Computed values

transition-state theory on r2SCAN+rVV10 with PBEsol's prefactor predicts that a single manganese atom on the (110) face of rhodium (remark: this method missed its lab check on barriers; the slab's magnetism may be an artefact) has a rate per path of hopping in the easiest direction (25 °C) of 2.1e+07 s⁻¹, a rate per path of hopping in the easiest direction (100 °C) of 2.2e+08 s⁻¹, a rate per path of hopping in the easiest direction (250 °C) of 3.2e+09 s⁻¹ and a rate per path of hopping in the easiest direction (400 °C) of 1.4e+10 s⁻¹. transition-state theory on PBEsol with r2SCAN+rVV10's prefactor gives one Ni adatom on the Cu(100) surface biaxially compressed by 1.5% (remark: not checked against measurements) a rate per path of hopping in the easiest direction (25 °C) of 0.065 s⁻¹, a rate per path of hopping in the easiest direction (100 °C) of 38 s⁻¹, a rate per path of hopping in the easiest direction (250 °C) of 53000 s⁻¹ and a rate per path of hopping in the easiest direction (400 °C) of 3e+06 s⁻¹. transition-state theory on r2SCAN+rVV10 gives a single Ta adatom on W(110) under 1.5% of biaxial compression (remark: not checked against measurements) a rate per path of hopping in the easiest direction (25 °C) of 0.83 s⁻¹, a rate per path of hopping in the easiest direction (100 °C) of 240 s⁻¹, a rate per path of hopping in the easiest direction (250 °C) of 150000 s⁻¹ and a rate per path of hopping in the easiest direction (400 °C) of 5.4e+06 s⁻¹.